A gain peak (mostly the O-C stretch of CH3 bonded to O) in the infrared difference spectrum (after less before, reacting groups only, field normal to the surface, 20 cm-1 line width) of the step Hf-O-H* + Ti(OMe)4 → Hf-O-Ti(OMe)3* + MeOH (earlier: HfCl4 binds at O-H and loses Cl as HCl, then H2O replaces the grafted group's Cl with OH, releasing HCl (three times)) on α-cristobalite SiO2(101) slab bearing 4.9 single silanols (≡Si-OH) per square nanometer of surface (1.6 nm² per periodic cell) was studied in r²SCAN+rVV10 (remark: not checked against measurements; the product may have lower forms), where its IR band strength gained per cell, quoted for a single line with the same peak height equals 230 km/mol. A gain peak (mostly the twist of CH2 bonded to C and N) in the infrared difference spectrum (after less before, reacting groups only, field normal to the surface, 20 cm-1 line width) of the step Si-H* + Hf(NEt2)4 → Si-Hf(NEt2)3* + HNEt2 on H-terminated Si(100)-(2×1) (one H per dimer atom) (1.2 nm² per periodic cell) was studied in r²SCAN+rVV10 (remark: not checked against measurements; the product may have lower forms), where its IR band strength gained per cell, quoted for a single line with the same peak height equals 11 km/mol. A gain peak (mostly the antisymmetric Si-N stretch of NH bonded to two Si) in the infrared difference spectrum (after less before, reacting groups only, field normal to the surface, 20 cm-1 line width) of the step N-H* + SiPh(OMe)3 → N-SiPh(OMe)2* + MeOH on (0001)-oriented β-Si3N4 with 6.0 NH2 and 6.0 NH surface species per nm² (1.5 nm² per periodic cell) was studied in r²SCAN+rVV10 (remark: not checked against measurements; the product may have lower forms), where its IR band strength gained per cell, quoted for a single line with the same peak height equals 110 km/mol. Within r²SCAN+rVV10, a gain peak (mostly the antisymmetric deformation of CH3 bonded to N; the 2nd highest in wavenumber of 3 such) in the infrared difference spectrum (after less before, reacting groups only, field normal to the surface, 20 cm-1 line width) of the step Hf(NMe2)4 → Hf(NMe2)3* + NMe2* on Ru(0001) covered by a quarter monolayer of hcp-hollow O in a (2×2) structure (1.0 nm² per periodic cell) (remark: not checked against measurements; the product may have lower forms) is found to have an IR band strength gained per cell, quoted for a single line with the same peak height of 5.7 km/mol.